DFT results

| crystal | system | theory | remark | result |
|---|---|---|---|---|
| slab model of the orthorhombic Pca21 ZrO<sub>2</sub> (001) surface (free-standing, 6 cation layers) | 1×2 slab, polar direction c, coverage of 2 OH⁻ (positive face) and 2 H⁺ (negative face) per 53 Å² cell, 1 substitutional Ge per cell on the Zr sublattice in the positive face's first cation plane | r²SCAN+rVV10 | not checked against measurements | ΔE<sub>sol</sub>(Ge) (rutile GeO<sub>2</sub> in, monoclinic ZrO<sub>2</sub> out) -0.378 eV per Ge |
| a free-standing (-111) film of 6 cation layers cut from monoclinic (P21/c) Hf0.5Zr0.5O2 | Hf and Zr in alternate planes, bare, doped with 1 Ge for Hf per 44 Å² cell, dopants in the second cation layer | PBEsol on r²SCAN+rVV10 geometries | not checked against measurements | ΔE<sub>sol</sub>(Ge) (rutile GeO<sub>2</sub> in, monoclinic HfO<sub>2</sub> out) 0.994 eV per Ge; doping-induced change in the vacuum level difference (dopant-side surface minus opposite surface) -0.08 eV |